At the DFT (r2SCAN) level, an O atom (bonded to 2 Ga and 1 Zn; 2.86 Å from the defect) at an O vacancy (charge 0; the missing O was bonded to 2 Ga and 1 Zn; nearest metals Ga at 1.5 Å, Ga at 1.6 Å, Zn at 1.9 Å, Ga at 3.5 Å and Zn at 3.5 Å) in a-In–Ga–Zn–O with cation ratio In:Ga:Zn = 1:3:2 (remark: not checked against measurements; a learned potential made the glass; with the core hole its sign may differ) shows an initial-state ΔBE(O 1s) vs. the O mean in the defect-free film of 0.11 eV and an initial-state ΔBE(O 1s) vs. the same atom without the defect of -0.01 eV.

At the DFT (r2SCAN) level, an O atom (bonded to 3 In and 1 Zn; 2.71 Å from the defect) at interstitial H (charge -1; as H on metal; nearest metals Zn at 1.6 Å, In at 2.0 Å, In at 3.3 Å, In at 3.3 Å and Zn at 3.4 Å) in a-In–Ga–Zn–O with cation ratio In:Ga:Zn = 5:1:6 (remark: not checked against measurements; a learned potential made the glass; usually not the lowest form at this charge; without the cell's charged background, about 0.2 eV higher per unit of positive charge; with the core hole its sign may differ) shows an initial-state ΔBE(O 1s) vs. the O mean in the defect-free film of 0.41 eV and an initial-state ΔBE(O 1s) vs. the same atom without the defect of 0.11 eV.

According to DFT (r2SCAN), an O atom (neighbours Ga at 1.77 Å (which has 4 O), Ga at 1.78 Å (4 O); 3.11 Å from the defect) at interstitial H (charge -1; as H on metal; nearest metals Ga at 1.5 Å, In at 2.5 Å, Ga at 2.8 Å, Ga at 2.9 Å and Ga at 3.2 Å) in amorphous In-Ga oxide (In:Ga = 1:5) (remark: not checked against measurements; a learned potential made the glass; usually not the lowest form at this charge; without the cell's charged background, about 0.2 eV higher per unit of positive charge; with the core hole its sign may differ) has an initial-state ΔBE(O 1s) vs. the O mean in the defect-free film of -0.67 eV and an initial-state ΔBE(O 1s) vs. the same atom without the defect of -0.48 eV.

According to DFT (r2SCAN), an O atom (bonded to 2 In and 2 Zn; 2.02 Å from the defect) at interstitial H (charge +1; as a hydroxyl; nearest metals Zn at 2.4 Å, Zn at 2.5 Å, Zn at 2.5 Å, Zn at 2.7 Å and In at 3.2 Å) in amorphous In-Ga-Zn oxide (In:Ga:Zn = 1:1:4) (remark: not checked against measurements; a learned potential made the glass; without the cell's charged background, about 0.2 eV higher per unit of positive charge; with the core hole its sign may differ) has an initial-state ΔBE(O 1s) vs. the O mean in the defect-free film of 0.08 eV and an initial-state ΔBE(O 1s) vs. the same atom without the defect of 0.28 eV.

According to DFT (r2SCAN), an O atom (bonded to 2 In and 2 Zn; 2.68 Å from the defect) at interstitial H (charge +1; as a hydroxyl; nearest metals Zn at 2.2 Å, Zn at 2.3 Å, Zn at 2.4 Å, Zn at 2.5 Å and Zn at 2.6 Å) in indium zinc oxide (amorphous, 1 In per 5 Zn) (remark: not checked against measurements; a learned potential made the glass; without the cell's charged background, about 0.2 eV higher per unit of positive charge; with the core hole its sign may differ) has an initial-state ΔBE(O 1s) vs. the O mean in the defect-free film of 0.44 eV and an initial-state ΔBE(O 1s) vs. the same atom without the defect of 0.05 eV.

According to DFT (r2SCAN), an O atom (bonded to 1 In, 1 Ga and 1 Zn; 3.56 Å from the defect) at two interstitial H from a split H2 (charge 0; as one H on metal and a hydroxyl; the metals nearest to either H are Zn at 1.6 Å, Zn at 2.5 Å, In at 2.6 Å, In at 2.6 Å and In at 2.8 Å) in a-In–Ga–Zn–O with cation ratio In:Ga:Zn = 1:1:2 (remark: not checked against measurements; a learned potential made the glass; with the core hole its sign may differ) has an initial-state ΔBE(O 1s) vs. the O mean in the defect-free film of -0.63 eV and an initial-state ΔBE(O 1s) vs. the same atom without the defect of 0.09 eV.

At the DFT (r2SCAN) level, an O atom (bonded to 3 Ga; 2.79 Å from the defect) (the higher in shift of 2 such) at an O vacancy with two H 3.4 and 5.8 Å away (charge +2; as one H on metal and a hydroxyl; the missing O was bonded to 2 Ga and 1 Zn; the metals nearest to the vacant site are Ga at 1.7 Å, Ga at 2.0 Å, Zn at 2.2 Å, Ga at 3.3 Å and Zn at 3.4 Å) in gallium zinc oxide (amorphous, 2 Ga per 1 Zn) (remark: not checked against measurements; a learned potential made the glass; includes a lasting rearrangement of the glass; without the cell's charged background, about 0.2 eV higher per unit of positive charge; with the core hole its sign may differ) shows an initial-state ΔBE(O 1s) vs. the O mean in the defect-free film of 0.83 eV and an initial-state ΔBE(O 1s) vs. the same atom without the defect of 0.09 eV.

According to DFT (r2SCAN), an O atom (bonded to 3 Ga; 3.36 Å from the defect) at interstitial H (charge -1; as a hydroxyl; nearest metals Zn at 2.3 Å, Ga at 2.3 Å, Ga at 2.4 Å, Ga at 2.7 Å and Ga at 3.0 Å) in gallium zinc oxide (amorphous, 5 Ga per 1 Zn) (remark: not checked against measurements; a learned potential made the glass; metals trap two of the electrons; includes a lasting rearrangement of the glass; without the cell's charged background, about 0.2 eV higher per unit of positive charge; with the core hole its sign may differ) has an initial-state ΔBE(O 1s) vs. the O mean in the defect-free film of 0.30 eV and an initial-state ΔBE(O 1s) vs. the same atom without the defect of 0.05 eV.

At the DFT (r2SCAN) level, an O atom (bonded to 1 In, 1 Ga and 1 Zn; 2.57 Å from the defect) at an O vacancy holding two H (charge 0; as two H on metals; the missing O was bonded to 1 In, 1 Ga and 1 Zn; nearest metals Ga at 1.7 Å, Zn at 2.1 Å, In at 2.3 Å, Ga at 3.3 Å and Ga at 3.7 Å) in a-In–Ga–Zn–O with cation ratio In:Ga:Zn = 1:4:1 (remark: not checked against measurements; a learned potential made the glass; with the core hole its sign may differ) shows an initial-state ΔBE(O 1s) vs. the O mean in the defect-free film of -0.43 eV and an initial-state ΔBE(O 1s) vs. the same atom without the defect of -0.28 eV.

According to DFT (r2SCAN), an O atom (bonded to 3 In and 1 Zn; 1.65 Å from the defect) at interstitial H (charge +1; as a hydroxyl; nearest metals Ga at 2.4 Å, Zn at 2.4 Å, Zn at 2.6 Å, In at 2.6 Å and In at 2.7 Å) in a-In–Ga–Zn–O with cation ratio In:Ga:Zn = 3:2:1 (remark: not checked against measurements; a learned potential made the glass; without the cell's charged background, about 0.2 eV higher per unit of positive charge; with the core hole its sign may differ) has an initial-state ΔBE(O 1s) vs. the O mean in the defect-free film of 0.06 eV and an initial-state ΔBE(O 1s) vs. the same atom without the defect of 0.18 eV.

At the DFT (r2SCAN) level, an O atom (neighbours Zn at 1.97 Å (which has 4 O), Zn at 2.04 Å (4 O), In at 2.09 Å (5 O), In at 2.33 Å (6 O); 2.45 Å from the defect) at an O vacancy (charge 0; the missing O was bonded to 1 Ga and 3 Zn; nearest metals Ga at 1.4 Å, Zn at 1.7 Å, Zn at 1.8 Å, Zn at 2.5 Å and Zn at 3.5 Å) in a-In–Ga–Zn–O with cation ratio In:Ga:Zn = 1:3:6 (remark: not checked against measurements; a learned potential made the glass; with the core hole its sign may differ) shows an initial-state ΔBE(O 1s) vs. the O mean in the defect-free film of 0.31 eV and an initial-state ΔBE(O 1s) vs. the same atom without the defect of 0.39 eV.

According to DFT (r2SCAN), an O atom (bonded to 1 Ga and 3 Zn; 2.86 Å from the defect) at an O vacancy holding two H (charge +2; as one H on metal and a hydroxyl; the missing O was bonded to 1 Ga and 3 Zn; nearest metals Ga at 1.7 Å, Zn at 2.1 Å, Zn at 2.3 Å, Zn at 2.9 Å and Ga at 3.4 Å) in gallium zinc oxide (amorphous, 1 Ga per 2 Zn) (remark: not checked against measurements; a learned potential made the glass; without the cell's charged background, about 0.2 eV higher per unit of positive charge; with the core hole its sign may differ) has an initial-state ΔBE(O 1s) vs. the O mean in the defect-free film of 0.46 eV and an initial-state ΔBE(O 1s) vs. the same atom without the defect of 0.03 eV.

According to DFT (r2SCAN), an O atom (bonded to 1 In and 3 Zn; 3.67 Å from the defect) at an O vacancy holding one H (charge +1; as H on metal; the missing O was bonded to 1 In and 3 Zn; nearest metals Zn at 1.9 Å, Zn at 1.9 Å, In at 2.4 Å, Zn at 2.8 Å and In at 3.0 Å) in indium zinc oxide (amorphous, 1 In per 2 Zn) (remark: not checked against measurements; a learned potential made the glass; includes a lasting rearrangement of the glass; without the cell's charged background, about 0.2 eV higher per unit of positive charge; with the core hole its sign may differ) has an initial-state ΔBE(O 1s) vs. the O mean in the defect-free film of -0.12 eV and an initial-state ΔBE(O 1s) vs. the same atom without the defect of -0.14 eV.

At the DFT (r2SCAN) level, an O atom (bonded to 2 Ga and 1 Zn; 3.04 Å from the defect) at an O vacancy holding one H (charge -1; as H on metal; the missing O was bonded to 2 Ga and 1 Zn; nearest metals Ga at 1.4 Å, Ga at 2.0 Å, Zn at 2.0 Å, Ga at 3.3 Å and Ga at 3.5 Å) in gallium zinc oxide (amorphous, 1 Ga per 1 Zn) (remark: not checked against measurements; a learned potential made the glass; metals trap two of the electrons; includes a lasting rearrangement of the glass; without the cell's charged background, about 0.2 eV higher per unit of positive charge; with the core hole its sign may differ) shows an initial-state ΔBE(O 1s) vs. the O mean in the defect-free film of -0.58 eV and an initial-state ΔBE(O 1s) vs. the same atom without the defect of -0.05 eV.

According to DFT (r2SCAN), an O atom (bonded to 2 In and 2 Ga; 2.62 Å from the defect) at interstitial H (charge -1; as H on metal; nearest metals Zn at 1.6 Å, In at 1.9 Å, Ga at 2.8 Å, In at 2.9 Å and Ga at 3.0 Å) in a-In–Ga–Zn–O with cation ratio In:Ga:Zn = 4:1:1 (remark: not checked against measurements; a learned potential made the glass; usually not the lowest form at this charge; includes a lasting rearrangement of the glass; without the cell's charged background, about 0.2 eV higher per unit of positive charge; with the core hole its sign may differ) has an initial-state ΔBE(O 1s) vs. the O mean in the defect-free film of 0.14 eV and an initial-state ΔBE(O 1s) vs. the same atom without the defect of -0.15 eV.

According to DFT (r2SCAN), an O atom (bonded to 1 In, 2 Ga and 1 Zn; 3.58 Å from the defect) at interstitial H (charge -1; as a hydroxyl; nearest metals In at 2.5 Å, Zn at 2.6 Å, In at 2.7 Å, In at 2.7 Å and Zn at 2.8 Å) in amorphous In-Ga-Zn oxide (In:Ga:Zn = 1:2:1) (remark: not checked against measurements; a learned potential made the glass; it may ionize in a larger cell; metals trap two of the electrons, and in HSE06 such forms are almost never as stable as charge +1; includes a lasting rearrangement of the glass; without the cell's charged background, about 0.2 eV higher per unit of positive charge; with the core hole its sign may differ) has an initial-state ΔBE(O 1s) vs. the O mean in the defect-free film of -0.16 eV and an initial-state ΔBE(O 1s) vs. the same atom without the defect of -0.12 eV.